Simulation summary

* ScLaTe₃ (Pnma): r²SCAN+rVV10 mean on-site force constant Φii of La 83 N/m, mean on-site force constant Φii of Sc 99 N/m, mean on-site force constant Φii of Te 83 N/m
* TeSe₅ (C2): r²SCAN+rVV10 mean on-site force constant Φii of Te 91 N/m, mean on-site force constant Φii of Se 98 N/m
* Ca2NiWO6 (P21/c): r²SCAN+U mean on-site force constant Φii of Ca 124 N/m, mean on-site force constant Φii of Ni 185 N/m, mean on-site force constant Φii of W 641 N/m, mean on-site force constant Φii of O 215 N/m
* PdGe₂ (Fm3̄m): DFT (r2SCAN) mean on-site force constant Φii of Pd 98 N/m, mean on-site force constant Φii of Ge 90 N/m
* olivine-type ZnLi₂Br₄: DFT (r2SCAN) mean on-site force constant Φii of Li 17 N/m, mean on-site force constant Φii of Zn 110 N/m, mean on-site force constant Φii of Br 61 N/m
* TiBaTeO₆ (P3̄1c): DFT (r2SCAN) mean on-site force constant Φii of Ba 82 N/m, mean on-site force constant Φii of Ti 360 N/m, mean on-site force constant Φii of Te 734 N/m, mean on-site force constant Φii of O 224 N/m
* Ni₃CuO₄ (Cmmm): r²SCAN+U mean on-site force constant Φii of Cu 193 N/m, mean on-site force constant Φii of Ni 201 N/m, mean on-site force constant Φii of O 166 N/m
* CdMgTeSe (R3m): r²SCAN+rVV10 mean on-site force constant Φii of Mg 77 N/m, mean on-site force constant Φii of Cd 92 N/m, mean on-site force constant Φii of Te 116 N/m, mean on-site force constant Φii of Se 97 N/m
* Ag₃P₁₁ (Cm): DFT (r2SCAN) mean on-site force constant Φii of Ag 56 N/m, mean on-site force constant Φii of P 197 N/m
* Tb3FeGaS7 (P63): DFT (r2SCAN) mean on-site force constant Φii of Tb 116 N/m, mean on-site force constant Φii of Fe 70 N/m, mean on-site force constant Φii of Ga 200 N/m, mean on-site force constant Φii of S 123 N/m
* NH₄B₃O₅ (C2/c): DFT (r2SCAN) mean on-site force constant Φii of N 1024 N/m, mean on-site force constant Φii of H 256 N/m, mean on-site force constant Φii of B 568 N/m, mean on-site force constant Φii of O 439 N/m
* Al6C3N2 (R-3m): DFT (r2SCAN) mean on-site force constant Φii of Al 280 N/m, mean on-site force constant Φii of C 335 N/m, mean on-site force constant Φii of N 264 N/m